Simulation summary

Calculations on BaAlGe (P-6m2) with r²SCAN+rVV10, harmonic yield a lowest zone-centre optical mode frequency calculated with r2SCAN (negative if imaginary) of 57 cm⁻¹, a highest Γ-point phonon frequency without LO-TO splitting (r2SCAN) of 347 cm⁻¹, a r2SCAN minimum phonon frequency ω_min over cell-doubling modes (< 0 if imaginary) of 32 cm⁻¹, a softest unstable phonon frequency calculated with the r2SCAN functional (negative, or 0 if there is none) of 0 cm⁻¹, a max. phonon freq. (r2SCAN) of 347 cm⁻¹ and a centre of gravity of the r²SCAN vibrational density of states of 148 cm⁻¹.

With r²SCAN+rVV10, harmonic, we obtain for Ag2SiTe3 (Imm2) a lowest zone-centre optical mode frequency calculated with r2SCAN (negative if imaginary) of 16 cm⁻¹, a highest Γ-point phonon frequency without LO-TO splitting (r2SCAN) of 366 cm⁻¹, a r2SCAN minimum phonon frequency ω_min over cell-doubling modes (< 0 if imaginary) of 16 cm⁻¹, a softest unstable phonon frequency calculated with the r2SCAN functional (negative, or 0 if there is none) of 0 cm⁻¹, a max. phonon freq. (r2SCAN) of 378 cm⁻¹ and a centre of gravity of the r²SCAN vibrational density of states of 127 cm⁻¹.

With r²SCAN, harmonic, we obtain for Y4HfN5 (C2/m) a lowest zone-centre optical mode frequency calculated with r2SCAN (negative if imaginary) of 106 cm⁻¹, a highest Γ-point phonon frequency without LO-TO splitting (r2SCAN) of 546 cm⁻¹, a r2SCAN minimum phonon frequency ω_min over cell-doubling modes (< 0 if imaginary) of 75 cm⁻¹, a softest unstable phonon frequency calculated with the r2SCAN functional (negative, or 0 if there is none) of 0 cm⁻¹, a max. phonon freq. (r2SCAN) of 576 cm⁻¹ and a centre of gravity of the r²SCAN vibrational density of states of 310 cm⁻¹.